{"compound": "Si at the Al Σ3 (111)[1-10] symmetric tilt GB (fcc)", "system": "most stable site, one solute atom per 0.83 nm²", "method": "r2SCAN", "shortest Si-Al distance from the solute [Å]": 2.81, "Voronoi volume of the Si solute [Å³]": 15.8}